First-principles data

MnPdSb [#119]; WC (remark: not the ground state; doubtful: it includes the strain energy of another functional's geometry); formation energy -0.1 eV per atom
CSi [#156]; PET-OMAD-S (machine-learned potential); formation energy -0.3 eV per atom; vs experimental value: CSi (phase not stated): formation enthalpy = -15 kcal/mol (298 K)
CoFe4Ni [#6]; rSCAN (remark: doubtful: it includes the strain energy of another functional's geometry); formation energy -0.1 eV per atom
YLuO3 [R-3c]; PBEsol; formation energy -3.5 eV per atom
BiO3Sc [#8]; PBE; formation energy -2.3 eV per atom
Sb2Sr2CaCu2O8 [I4/mmm]; PBE+D3(BJ); formation energy -1.7 eV per atom
BaCo4Ge4In2 [#121]; PBE; formation energy -0.3 eV per atom
AgCu6In5 [#156]; MACE-MPA-0 (machine-learned potential); formation energy 0.2 eV per atom
I3Tl [#139]; vdW-DF; formation energy -0.7 eV per atom
Bi2O2Pd3 [#166]; SevenNet-l3i5 (machine-learned potential); formation energy -0.2 eV per atom
Hg4P4PbSi [#38]; r2SCAN (remark: doubtful: it includes the strain energy of another functional's geometry); formation energy 0.2 eV per atom
AgSn [#187]; PBEsol; formation energy 0.1 eV per atom
CdPbSe2 [#166]; r2SCAN; formation energy -0.7 eV per atom
Pb2SnHfS6 [Amm2]; r2SCAN (remark: doubtful: it includes the strain energy of another functional's geometry); formation energy -0.8 eV per atom
InBSb2 [R3m]; LDA; formation energy 0.4 eV per atom
C15 TaV2 [Fd-3m]; PET-OMAD-S (machine-learned potential); formation energy -0.1 eV per atom